First-principles data

We ran r2SCAN on a Si vacancy near the interface of nitrided SiO2 on Si0.75Ge0.25(110) strained to Si (8.5 Å inside Si0.75Ge0.25 measured from interface 1, 3 Ge + 1 Si first neighbours, Fermi energy at the top of the Si0.75Ge0.25 valence band, μ_Si referenced to Si) (remark: one site in one model; not checked against measurements) and found that its E^f (q = +2) is 3.87 eV, its E^f (q = +1) is 3.48 eV, its E^f (q = 0) is 3.27 eV, its E^f (q = -1) is 3.55 eV, its E^f (q = -2) is 4.13 eV and its E^f (q = -3) is 5.01 eV.